Computed values

Q: What does DFT-r2SCAN give for a Cd atom occupying an Ag lattice site (site 2 of 2) in ε-SnAg₃ (space group Pmmn) (1 in 24) (remark: doubtful: it includes the strain energy of another functional's geometry)?
A: The energy of substitution is 0.12 eV.

Task: estimate the DFT-PBEsol result for a substitutional Ag impurity in Au (gold) (1 in 27).
Answer: energy of substitution -0.19 eV

Task: estimate the PET-MAD-S 1.6 (machine-learned potential) result for Ge substituting for Sb (next to 3 Al and 1 In) in InAlSb2 (space group R3m) (1 in 14).
Answer: energy of substitution 0.76 eV

Task: estimate the PET-OMat-S (machine-learned potential) result for an As atom occupying a Si lattice site (14-fold site) in TiZrGe₂Si₂ (space group C2) (1 in 12).
Answer: energy of substitution -0.30 eV

Task: estimate the DFT-PBE result for In substituting for Ge (site 2 of 2) in R8 Ge (space group R-3) (1 in 32).
Answer: energy of substitution 0.39 eV

Q: What does DFT-PBEsol give for a Sn atom occupying an In lattice site in zinc-blende indium(III) nitride (1 in 16) (remark: doubtful: it includes the strain energy of another functional's geometry)?
A: The energy of substitution is -0.09 eV.

Q: What does rev-vdW-DF2 give for a F atom occupying an O lattice site (4-fold site) in A-type lanthana (1 in 18) (remark: doubtful: it includes the strain energy of another functional's geometry)?
A: The energy of substitution is 1.02 eV.

Q: What does DFT (LDA) give for a Sn atom occupying a P lattice site in LiPF₆ (lithium hexafluorophosphate) (space group R3̄) (under +3% of biaxial strain in the (0001) plane (on the ordered crystal's own axes), 1 in 4) (remark: doubtful: it includes the strain energy of another functional's geometry)?
A: The energy of substitution is 4.80 eV.

Task: estimate the DFT-PBE result for a Pb atom occupying an As lattice site in RuSbAs (space group Pmn2₁) (under -1% of biaxial strain in the (010) plane (on the ordered crystal's own axes), 1 in 8).
Answer: energy of substitution 1.81 eV

Task: estimate the DFT-PBE result for a Ta atom occupying a W lattice site in WO₃ (tungsten(VI) oxide) (space group Im3̄) (1 in 8) (remark: doubtful).
Answer: energy of substitution -0.82 eV

Q: What does PET-OMAD-S (machine-learned potential) give for Sb substituting for Mo in NbMoS2Se2 (space group P3m1) (1 in 4) (remark: doubtful: it includes the strain energy of another functional's geometry)?
A: The energy of substitution is 4.36 eV.

Task: estimate the MACE-MPA-0 (machine-learned potential) result for a Ga atom occupying a Sn lattice site in SnGe₂Se₂Te (space group P3m1) (1 in 4).
Answer: energy of substitution 0.14 eV